Calculated properties

Within DFT-r2SCAN, CaMgCuGa (C2/m) is found to have a Ca-3d N(E_F) per eV per Ca atom of 0.34, a Cu-3d N(E_F) per eV per Cu atom of 0.055, a Ga-4s N(E_F) per eV per Ga atom of 0.036 and a Ga-4p N(E_F) per eV per Ga atom of 0.57.
PdCu2 (I4/mmm) was studied in DFT-r2SCAN, where its Pd-4d N(E_F) per eV per Pd atom equals 0.21 and its Cu-3d N(E_F) per eV per Cu atom equals 0.099.